Calculated properties

the gas-phase dissociation Si(NCO)2 → Si(NCO) + NCO | PBE0-D3(BJ)//ωB97X-D3(BJ) (remark: not checked against measurements) | bond dissociation energy (BDE) at 0 K 4.66 eV
gas-phase dissociation Si(nPr)F3 → Si(nPr)F2 + F | PBE0-D3(BJ)//ωB97X-D3(BJ) (remark: not checked against measurements) | bond dissociation energy (BDE) at 0 K 6.78 eV
reaction GeFI(g) → GeF(g) + I(g) | B2GP-PLYP-D3(BJ)//ωB97X-D3(BJ) (remark: not checked against measurements) | bond dissociation energy (BDE) at 0 K 2.90 eV
reaction SeH(NH₂)(g) → SeH(g) + NH₂(g) | B2GP-PLYP-D3(BJ)//ωB97X-D3(BJ) (remark: not checked against measurements) | bond dissociation energy (BDE) at 0 K 2.27 eV